Calculated properties

Q: What does r2SCAN on HSE06 geometries give for interstitial Zr in monoclinic ZrO2 (P21/c) (charge +3, spin 1/2, about C1 symmetry, nucleus: Zr with 7 O at 2.01 to 2.36 Å and 1 Zr at 2.57 Å, 2.57 Å from the atom with the most spin)?
A: The Voronoi spin population of the atom is 0.329 electrons.

Q: What does r2SCAN+rVV10//rev-vdW-DF2 give for *HCHO → *HCO + *H on Ir(111) predosed with fluorine to 13.6 atoms nm⁻² (1.03 nm² cell) (remark: the same calculation in rev-vdW-DF2 missed its lab check on clean surfaces' barriers; any barrier to entering the layer is left out)?
A: The transition-state energy relative to the gas-phase reactant is -1.49 eV.